DFT results

HSE06 on r2SCAN geometries predicts that BN in the cubic F-43m structure with 3.12% of the B atoms replaced by Cd (2.7×10²¹ cm⁻³) (periodic charge-neutral doping, pristine r2SCAN lattice constants, SOC not included) (remark: not checked against measurements) has a calculated band gap Eg of the undoped host of 5.785 eV.
HSE06 on r2SCAN geometries gives ZnO:P (P63mc, [P] = 1.2×10²¹ cm⁻³, 2.78% of Zn sites) (neutral dopant superlattice, lattice fixed at the undoped r2SCAN value, Cs site, without SOC) (remark: not checked against measurements) a calculated band gap Eg of the undoped host of 2.514 eV.
TASK on r2SCAN geometries gives InP (F-43m) with Ca on 1.56% of the In sites (3.1×10²⁰ cm⁻³) (periodic array of neutral dopants, at the undoped r2SCAN+rVV10 lattice, no spin-orbit coupling) (remark: not checked against measurements) a calculated band gap Eg of the undoped host of 1.814 eV.
r2SCAN on r2SCAN+rVV10 geometries predicts that 2H-MoTe2 (P63/mmc) with Se on 2.08% of the Te sites (5.4×10²⁰ cm⁻³) (bulk layered crystal, periodic array of neutral dopants, at the undoped r2SCAN+rVV10 lattice, no spin-orbit coupling) (remark: not checked against measurements) has a calculated band gap Eg of the undoped host of 0.878 eV and a calculated HOMO–LUMO gap of the doped supercell over the sampled k-points of 0.878 eV.